Formula; Symmetry; Functional; Computed least direct gap [eV]
ScBiCa2O6; P2_1/c, No. 14; HSE06; 3.88